When an O atom (bonded to 1 In and 2 Ga; 3.08 Å from the defect) at an O vacancy holding one H (charge +1; as H on metal; the missing O was bonded to 1 In and 2 Ga; nearest metals Ga at 1.8 Å, In at 1.9 Å, Ga at 2.8 Å, Ga at 3.3 Å and Ga at 3.4 Å) in a-In–Ga–Zn–O with cation ratio In:Ga:Zn = 2:3:1 is calculated with HSE06 on r2SCAN geometries (remark: such values missed their lab check; a learned potential made the glass), the NQCC C_Q for ¹⁷O is 5.39 MHz. When a Mg-on-Al substitution next to an interstitial H atom (Mg$_\text{Al}$–H$_\text{i}$) in alpha-Al$_2$O$_3$ (R-3c, No. 167) (spin-polarized, total moment 1 μB at charge state +1 and 0 μB at charge state 0, not the lowest-energy structure but a metastable one at charge state +1) is calculated with DD-r2SCAN (remark: one charge is never the lowest (negative U); such values missed their lab check), the accepting-mode phonon energy ħΩ for charge state +1, along the +1/0 configuration coordinate is 54 meV, the reorganization energy in charge state 0, from the optimized geometry of charge state +1 is 1.89 eV, the mean number of phonons emitted (Huang–Rhys factor) on relaxing in charge state 0 from the charge +1 geometry is 28, the accepting-mode phonon energy ħΩ for charge state 0, along the +1/0 configuration coordinate is 60 meV and the PL FWHM (0 K, electron capture, initial charge +1) is 0.82 eV. We ran HSE06 on a Si vacancy with N in place of C beside it near the interface of nitrided SiO2 on the polar faces of 4H-SiC (3.2 Å into the 4H-SiC from interface 1 (4H-SiC Si face (0001), SiO$_2$ nitrided)) (remark: one site in one model; the defect moves or rebonds away from this site; includes a wider rearrangement of the stack; its rebonding leaves an atom further out short of a bond; this method missed its lab check) and found that its +3/+2 CTL referenced to the 4H-SiC VBM is 0.36 eV and its +2/+1 CTL referenced to the 4H-SiC VBM is 0.46 eV. When H$_2$* → 2 H* on silicon-terminated NiSi$_2$(111) precovered with 15.6 silicon atoms per square nanometre (slab cell with a surface area of 1.15 nm²) is calculated with r2SCAN+rVV10//rev-vdW-DF2 (remark: not checked against measurements), the reaction energy with each species adsorbed separately is -0.34 eV. When Mg at the fcc Ir Σ5 (310)[001] symmetric tilt GB (on the most open Ir site of the GB, 1 solute/0.94 nm²) is calculated with r²SCAN (remark: this method missed its lab check), the solute segregation energy, referenced to a substitutional site in bulk Ir (negative values favour segregation) is -0.62 eV. We ran PBEsol ΔSCF on r2SCAN+rVV10 geometries on a C atom (in C3H9OSi; bonded to 2 H, O and C) of the adsorbed product of the step O-H* + SiHMe(OEt)2 → O-SiHMe(OEt)* + EtOH on amorphous SiO$_2$ with a surface OH density of 4.1 nm⁻² (adsorbed at an areal density of 0.69/nm²) (remark: not checked against measurements; one small patch, and a learned potential made the glass; the surface is metastable, as it has a lower form; the product may have lower forms) and found that its core-level C 1s binding-energy shift (relative to C bonded to 2 H, O and C in gaseous SiHMe(OEt)2) is -0.09 eV. We ran DD-r2SCAN + one-dimensional multiphonon theory with HSE06 coupling on a Si-on-N antisite defect next to an interstitial H atom (Si$_\text{N}$–H$_\text{i}$) in β-Si$_3$N$_4$ (P6$_3$/m, No. 176) (N site with Si coordination number 3 and average bond distance 1.74 Å, supercell moment 1 μB for charge +1, 0 μB for charge 0) (remark: one charge is never the lowest (negative U); from an extrapolated curve; such values missed their lab check badly, and real capture can be far faster) and found that its hole capture cross-section σ$_p$ at 300 K via direct multiphonon emission, defect charge q = 0 before capture is 8.7e-17 cm². We ran HSE06 on r2SCAN geometries on a Zn atom (bonded to 3 O; to 4 O without the defect; 2.11 Å from the defect) at an O vacancy holding one H (charge -1; as H on metal; the missing O was bonded to 1 Ga and 3 Zn; nearest metals Zn at 1.3 Å, Ga at 1.7 Å, Zn at 2.0 Å, Zn at 2.1 Å and Zn at 3.2 Å) in amorphous Ga-Zn oxide (Ga:Zn = 1:2) (remark: such values missed their lab check; a learned potential made the glass; it may ionize in a larger cell; metals trap two of the electrons, and in HSE06 such forms are almost never as stable as charge +1) and found that its ⁶⁷Zn NMR quadrupolar coupling parameter C_Q is 43.4 MHz. We ran HSE06 on an Al-on-Si substitution next to an As-on-Si substitution (Al$_\text{Si}$–As$_\text{Si}$) in 4H-SiC (ground-state structure at each charge state q) (remark: not checked against measurements) and found that its lowest principal elastic dipole moment at charge 0 (positive sign: defect expands the lattice) is 7.6 eV, its intermediate principal elastic dipole component, charge 0 (sign convention: positive = expansive) is 7.8 eV and its maximum eigenvalue of the elastic dipole tensor P$_{ij}$ for q = 0 (positive = expansive) is 8.0 eV. We ran ωB97X-D3(BJ) on the transition state for the gas-phase abstraction reaction ZrCl$_4$ + GeH$_3$ → ZrCl$_3$ + GeH$_3$Cl (on the doublet potential energy surface) and found that its Zr-Cl distance (breaking bond) is 2.60 angstrom, its Mayer bond order of the breaking Zr–Cl bond is 0.48, its forming Ge–Cl bond length is 2.27 angstrom and its forming-bond Ge-Cl Mayer BO is 0.72. When the recoil ejection of Mg from the surface of MgO(100) with 2 F substituted for each O at 11.4 per nm², from the bare surface (momentum imparted along the outward normal to Mg lying 0.45 Å below the uppermost atom and held to the surface by 5 Mg-F bonds, 1.41 nm² surface cell at 0 K) is calculated with HSE06 on r2SCAN geometries (remark: not checked against measurements), the energy cost of removing a neutral magnesium atom with all atomic positions fixed is 14.74 eV. We ran r²SCAN on interstitial C in Ta (P42/mnm) (most stable site, C next to 7 Ta) and found that its d$_{min}$(C-Ta) is 2.03 angstrom and its distance from C to the nearest ideal Ta lattice site is 1.66 angstrom. We ran r2SCAN+rVV10//rev-vdW-DF2 on Al(C$_2$H$_5$)Cl$_2$* dissociation to Al(C$_2$H$_5$)Cl* + Cl* on the RuAl(110) surface exposing both Al and Ru (remark: this method puts whole depositions too far uphill; the slab's lower magnetic state isn't used) and found that its reaction energy with each species adsorbed separately is 0.13 eV. We ran PBEsol on r2SCAN+rVV10 geometries on a freestanding Hf$_{0.5}$Zr$_{0.5}$O$_2$ membrane with (-111) faces and 6 cation layers, derived from the monoclinic P21/c polymorph (Hf and Zr in alternate planes, bare, doped with 1 Ta for Hf and 1 N for O per 44 Å² cell, dopants in the outermost cation layer) (remark: the same calculation in r2SCAN+rVV10 missed its lab check) and found that its segregation energy from the film center, negative if favorable is -0.419 eV per Ta. When 1L-SnS$_2$ on polar 1L-In$_2$Te$_3$ (α-In$_2$Se$_3$ type) (2×2/(√3×√3)R30°, strained polar layer, change when its dipole is switched from away from SnS$_2$ to toward it) is calculated with rev-vdW-DF2 (remark: not checked against measurements; rough, as the gap is nearly or fully closed; sensitive to the choice of valence shells), the energy change per unit area is -0.90 meV/Å^2. When the second transition state for cleavage of the In–N bond in the InN cluster model InCl$_2$(H$_2$O)-NHIn(OH)$_2$(H$_2$O) by HF$_2$⁻ in water (3 further explicit waters, etchant at 1 mol/L, a path on which the metal first binds the new group; at this point: In-N breaks and H transfer) is calculated with B3LYP-D4/C-PCM, the In–N distance to the leaving group is 2.904 angstrom and the magnitude of the imaginary vibrational frequency is 160 cm⁻¹. When Ni (Fm-3m) (in shear on (111) along [-1-12], other stresses relaxed) is calculated with PBEsol (remark: past the first instability in PBEsol), the length of the most stretched Ni–Ni bond at 17.5% shear strain is 2.606 angstrom, the length of the most stretched Ni–Ni bond at 21% shear strain is 2.651 angstrom, the length of the most stretched Ni–Ni bond at 24.5% shear strain is 2.698 angstrom, the length of the most stretched Ni–Ni bond at 28% shear strain is 2.748 angstrom and the length of the most stretched Ni–Ni bond at 31.5% shear strain is 2.800 angstrom. We ran RPBE on r2SCAN+rVV10 geometries on a short-circuited Rh(111)/Hf$_{0.5}$Zr$_{0.5}$O$_2$(111)/Rh(111) capacitor with the film in the ferroelectric Pca2_1 phase (6 cation planes thick, ordered alloy, fcc Rh strained to fit the film, abrupt single-domain model, polarization counted from cubic fluorite, with 1/2 O added for each outermost cation at its top interface, polarized away from the top interface) (remark: not checked against measurements; includes any change in the interface's reconstruction) and found that its uncorrected change in energy on oxygen uptake by the stoichiometric interface, with O$_2$ at 0 K as reference is -1.24 eV per O added. When the second intermediate in the aqueous cleavage of the Si-Ge bond of SiH$_2$(OH)-GeH$_3$ (a cluster model of SiGe) by water (helped by NH$_3$) (3 further explicit waters, etchant at 1 mol/L, associative path; at this point: with the bond broken and a new group on the center) is calculated with ωB97M-V/SMD//B3LYP-D4, the net atomic charge of the silicon centre from intrinsic atomic orbitals is 1.36 e and the q$_{IAO}$(leaving Ge) is -0.37 e. We ran HSE06 on r2SCAN geometries on a recoiling O atom in Hf1 O2 (baddeleyite, monoclinic, a < b < c, β = 99°, PKA with 4 Hf nearest bonded neighbours, 192 atoms, 0 K, PKA [-0.2 -0.29 -1], angle to a bonded-neighbour direction 33°, impact parameter 0.9 Å relative to the O atom 2.5 Å ahead, E$_R$ = 42.8 eV, single trajectory) (remark: not checked against measurements) and found that its max. PE over trajectory frames (perfect lattice taken as zero) is 31.09 eV. When TS(Mo(CH$_2$CHCHCH$_2$)$_2$ + H$_2$ → MoH$_2$(CH$_2$CHCHCH$_2$)$_2$, gas-phase oxidative addition) (triplet pathway, step 2 of 2) is calculated with ωB97X-D3(BJ), the magnitude of the imaginary vibrational frequency is 721 cm⁻¹, the Hirshfeld charge of the first reactant fragment is 0.11 e and the spin density summed over the first reactant's atoms is 1.96. When Cu migration by the vacancy mechanism in ScAl (Pm-3m) (on Al's site, paired with a vacancy of Al, rich limits set by the pure elements or spontaneous vacancies, ignoring other compounds) is calculated with optB86b-vdW on r2SCAN geometries (remark: the same calculation in r2SCAN missed its lab check; the whole cell distorts, so it may depend on the cell's size; diffusion in real samples may be far faster), the activation energy for diffusion including vacancy formation in the scandium-rich limit is 3.06 eV and the activation energy for diffusion including vacancy formation in the aluminum-rich limit is 4.01 eV. We ran ωB97M-V//ωB97X-D3(BJ) on the gas-phase dissociative ionization e⁻ + SeMe(NiPr2) → Se(NiPr2) + CH3⁺ + 2 e⁻ (remark: not checked against measurements) and found that its 0 K thermochemical limit for the reaction is 11.87 eV. When an O atom (bonded to 2 In and 2 Ga; 3.71 Å from the defect) at an O vacancy holding one H (charge -1; as H on metal; the missing O was bonded to 3 In and 1 Ga; nearest metals In at 1.6 Å, Ga at 1.7 Å, In at 2.4 Å, In at 2.4 Å and Ga at 3.6 Å) in amorphous indium gallium oxide with an atomic In:Ga ratio of 1:1 is calculated with r²SCAN (remark: not checked against measurements; a learned potential made the glass; metals trap two of the electrons, and in HSE06 such forms are almost never as stable as charge +1; without the cell's charged background, about 0.2 eV higher per unit of positive charge; with the core hole its sign may differ), the initial-state ΔBE(O 1s) vs. the O mean in the defect-free film is 0.48 eV and the initial-state contribution to the O 1s binding energy shift, referenced to the same atom with no defect present is -0.09 eV. When C-substituted BP (F-43m, P-site dopant fraction 3.12%, dopant concentration 1.3×10²¹ cm⁻³) (periodically doped with neutral impurities, r2SCAN cell parameters from before doping, excluding SOC) is calculated with r²SCAN (remark: not checked against measurements), the Fermi-surface band velocity as a fraction of the undoped band's, corrected for folding by the dopant superlattice is 0.99, the unfolded spectral weight at the Fermi wave vector k$_F$ is 98 %, the fraction of the band's weight on carbon at the Fermi surface is 2.4 % and the contribution of the replaced host atom to the band at the Fermi surface before doping is 1.8 %. We ran LDA on r2SCAN+rVV10 geometries on a free-standing La$_2$O$_3$ (0001) thin film of 6 cation layers (hexagonal, P-3m1) (indexed on a 3.9 × 3.9 × 6.1 Å cell, 2×2 cell, bare, doped with 2 N for O and 1 O vacancy per 53 Å² cell, dopants in the outermost cation layer) (remark: the same calculation in r2SCAN+rVV10 missed its lab check) and found that its ΔE$_{seg}$ referenced to the centre of the slab (negative favours segregation) is -0.340 eV per N. We ran PBEsol on the band of the C-C stretch of CH bonded to two C and Ru (the higher in wavenumber of 2 such; 2 modes per cell) at the reacting site after the step RuCp2 → Ru(C5H5)* + C5H5* on bare Cu(111) (0.9 nm² cell) (remark: such values missed their lab check in r2SCAN+rVV10; the product may have lower forms) and found that its intensity-weighted mean harmonic frequency is 1352 cm⁻¹. When Zn on Al's site near the interface of amorphous Al2O3 on amorphous InGaZnO4 (5.0 Å into the amorphous Al2O3 from interface 1, at a site bonded to 5 O) is calculated with HSE06 (remark: one site in one model; shallow levels aren't counted), the stable charge state at the a-InGaZnO$_4$ VBM is 1 e and the defect charge state with the Fermi level at the conduction band edge of amorphous InGaZnO$_4$ is -1 e. When an extra Zn atom in amorphous W50Si20N30 (relaxed from the largest voids, mean over sites) is calculated with PBEsol on r2SCAN geometries (remark: the same calculation in r2SCAN missed its lab check; a learned potential made the glass; other atoms move most in some hops; some hops end in hardly any well; the glass settled further at some sites; single hops understate the barrier to diffusion), the single-hop diffusion barrier, easiest hop is 1.56 eV and the solution energy at the easiest hop's saddle against bulk Zn is 2.10 eV. We ran r²SCAN on an O atom (bonded to 3 In; 3.96 Å from the defect) at interstitial H (charge +1; as a hydroxyl; nearest metals In at 2.6 Å, In at 2.6 Å, In at 2.6 Å, In at 2.7 Å and In at 2.8 Å) in amorphous In$_2$O$_3$ (a-In$_2$O$_3$) (remark: not checked against measurements; a learned potential made the glass; without the cell's charged background, about 0.2 eV higher per unit of positive charge; with the core hole its sign may differ) and found that its initial-state ΔBE(O 1s) vs. the O mean in the defect-free film is -0.86 eV and its initial-state contribution to the O 1s binding energy shift, referenced to the same atom with no defect present is -0.14 eV. We ran r2SCAN+rVV10 on monoclinic (P21/c) HfO2 with La on 12.5% of the cation sites and compensating vacancies on 3.12% of the O sites (clamped to the polar phase's (001) plane at +2% biaxial strain, in its own lowest orientation, one quasi-random Hf28La4O62 cell) (remark: not checked against measurements) and found that its smallest pseudocubic lattice constant is 5.183 angstrom, its intermediate edge length of the pseudocubic cell is 5.196 angstrom and its longest edge of the pseudocubic cell is 5.374 angstrom. When the reaction Al(C2H5)(Cp)* → Al(Cp)* + C2H5* on Al-terminated NiAl(100) is calculated with rev-vdW-DF2 (remark: this method puts whole depositions too far uphill; an adsorbate's ring lies on the surface, and has nearly left its metal), the reaction energy with each species adsorbed separately is -0.41 eV.